Simulation summary

compound, space group, method, VB spin splitting [meV], valence-band linear Rashba/Dresselhaus spin-splitting coefficient [eV Å], conduction-electron spin splitting [meV], coefficient α of the linear-in-k spin splitting in the conduction band [eV Å]
C13H9NO4, P-1, r²SCAN with spin–orbit coupling, 0.00, 0.00, 0.00, 0.00